DFT results

Within transition-state theory with Eckart tunneling on PBE0-D3(BJ)//ωB97X-D3(BJ), RuF5 + HBr → RuBrF4 + HF (gas-phase protonolysis) (remark: the same calculation in ωB97M-V missed its lab check on rates; in ωB97M-V at 300 °C it's limited by collisions, so only an upper bound; overstated, as the saddle lies below the reactants) is found to have a decadic logarithm of the reaction rate constant in cm³ per molecule per second at 100 °C in the high-pressure limit of -9.5, a decadic logarithm of the reaction rate constant in cm³ per molecule per second at 200 °C in the high-pressure limit of -9.5, a decadic logarithm of the reaction rate constant in cm³ per molecule per second at 300 °C in the high-pressure limit of -9.5 and a decadic logarithm of the reaction rate constant in cm³ per molecule per second at 400 °C in the high-pressure limit of -9.5.